First-principles data

Formula; Space group; System; Method; Remark; Result
zinc-blende tin monocarbide; F-43m; substitutional Ge impurity at the C site, site fraction 1/16; PBEsol; -; "length of lattice vector a 5.096 Å; avg. dopant–NN distance (4 neighbors) 2.469 Å; relative change in mean atomic volume 3.909 %"
trigonal InGaN2; P3m1; substitutional Si impurity at the In site, site fraction 1/9; MACE-MPA-0 (machine-learned potential); -; substitutional energy -2.81 eV
hexagonal GaInSe2; P6_3mc; sheet, layer number N = 1; HSE06@PBE; doubtful; ionization potential 6.31 eV
trigonal SiSSe; P3m1; sheet, layer number N = 1; CHGNet 0.3.0+D3(BJ) (machine-learned potential); -; cleaving energy 0.40 J/m2